Simulation summary

RPBE//rev-vdW-DF2 gives Cp-covered Mo(110) (periodic surface cell of 1.12 square nanometres) (remark: not checked against measurements) a mean energy of formation per adsorbate from CH₄(g) and H₂(g) at 0.9 per nm² of 5.33 eV, a mean energy of formation per adsorbate from CH₄(g) and H₂(g) at 1.8 per nm² of 5.36 eV, a mean energy of formation per adsorbate from CH₄(g) and H₂(g) at 2.7 per nm² of 5.51 eV and a mean energy of formation per adsorbate from CH₄(g) and H₂(g) at 3.6 per nm² of 5.74 eV. PBEsol ΔSCF on HSE06 geometries predicts that a Si atom (bonded to 3 N at 1.63 to 1.85 Å and 1 O at 1.69 Å; 1.6 Å from the defect's centre; 4.0 Å into the amorphous Si2N2O from the interface) at an N dangling bond (backed by two Si) (charge -1; 4.5 Å into the amorphous Si2N2O from the interface) in a stack of Si₂N₂O on (001) silicon (remark: atoms' shifts narrowly missed their lab check; one small model of the interface; the frozen core made Si's shifts 12% too large in test molecules) has a Si 2p core-level shift relative to the same atom in the defect-free structure of -1.44 eV, an initial-state contribution to the Si 2p core-level shift relative to the same atom without the defect of -1.37 eV and a final-state relaxation contribution to the Si 2p BE shift vs. the same atom with no defect of -0.07 eV. transition-state theory on RPBE with r2SCAN+rVV10's prefactor gives an isolated Co adatom at the A-type step (square microfacet) of Al(111) (remark: the same calculation in r2SCAN+rVV10 missed its lab check on barriers; the adatom is metastable, as it's lower once it enters or rearranges the surface) an edge-diffusion jump rate per path along the base of the step at 25 °C of 0.048 s⁻¹, an edge-diffusion jump rate per path along the base of the step at 100 °C of 35 s⁻¹, an edge-diffusion jump rate per path along the base of the step at 250 °C of 65000 s⁻¹ and an edge-diffusion jump rate per path along the base of the step at 400 °C of 4.2e+06 s⁻¹. PBEsol at r2SCAN's lattice gives B on Si's site next to C on N's site in β-Si3N4 in P63/m (charge +1, C1 symmetry) an average distance between the defect B atom and 3 neighboring N atoms of 1.488 Å and a d(C–N) at the defect of 1.528 Å. DFT (r2SCAN) predicts that an In atom (bonded to 5 O; 2.90 Å from the defect) at interstitial H (charge -1; as a hydroxyl; nearest metals Ga at 2.6 Å, Ga at 2.7 Å, Zn at 2.8 Å, In at 2.9 Å and In at 3.0 Å) in reduced-density amorphous InGaZnO₄ (ρ = 5.53 g cm⁻³) (remark: not checked against measurements; a learned potential made the glass; metals trap two of the electrons, and in HSE06 such forms are almost never as stable as charge +1; includes a lasting rearrangement of the glass; without the cell's charged background, about 0.2 eV higher per unit of positive charge; with the core hole its sign may differ) has an initial-state In 1s core-level shift (CLS) from the mean In binding energy in the defect-free film of -0.06 eV and an initial-state chemical shift of the In 1s XPS binding energy from the same atom's defect-free value of -0.04 eV. DD-PBE0 on HSE06 geometries predicts that a defect pair of a nitrogen self-interstitial and a substitutional aluminum impurity at the gallium site in wurtzite GaN (charge q = +1, electron spin 1, symmetry ≈ Cs) (remark: such values missed their lab check; not corrected for spin contamination; values under 150 MHz may be the supercell's) has a DSS of 17425 MHz and a spin-spin ZFS parameter abs(ESS) of 25 MHz. a collision-limit estimate on r2SCAN-D4//PBE0-D3(BJ) predicts that the gas-phase reaction SiF3(acac) → SiF2(acac) + F (acac: acetylacetonato) (remark: not checked against measurements) has an upper-bound log10 k(p→∞) at 200 °C, with k in s⁻¹ of -36.4, an upper-bound log10 k(p→∞) at 300 °C, with k in s⁻¹ of -27.0 and an upper-bound log10 k(p→∞) at 400 °C, with k in s⁻¹ of -20.5. HSE06+D3(BJ) + transition-state theory with a kT/h prefactor predicts that near-interface V_O, amorphous HfO₂ on 1L WSe₂ (2.0 Å into the amorphous HfO2 from interface 1, total charge +2, reaction: H in the O vacancy + H on a nearby anion → the vacancy + H2) (remark: one path at one site in one model; an end point may not be fully relaxed; not checked against measurements) has a log10 of the ZPE-corrected reverse rate constant in s⁻¹ at 125 °C of 10.3 and a log10 of the ZPE-corrected reverse rate constant in s⁻¹ at 400 °C of 11.6.